{"compound": "theta-Al2O3", "space_group": "C2/m", "system": "vacancy of Al, charge -1, spin 1, on the Al site with 4 O at a mean 1.77 Å, about C2h symmetry, nucleus: Al with 6 O at 1.89 to 1.96 Å, part of the defect, 3.61 Å from the atom with the most spin", "method": "r²SCAN on HSE06 geometries", "remark": "the isotropic part lacks core polarization", "isotropic ²⁷Al hyperfine coupling a [MHz]": -1.35, "axial ²⁷Al hyperfine coupling b (A∥ = a + 2b) [MHz]": 0.39}